First-principles data

Na2LaBiTe2S2 (space group P2/m) by MS2 (remark: doubtful: the cell and its end members may not have kept one structure) => ΔH_mix relative to Na2LaBiTe4 (P2/m) and Na2LaBiS4 (P2/m) 27.58 meV/atom
Na2LaBiTeS3 (space group Pm) by HSE06 (remark: doubtful: it includes the strain energy of another functional's geometry) => ΔH_mix relative to Na2LaBiTe4 (P2/m) and Na2LaBiS4 (P2/m) 8.788 meV/atom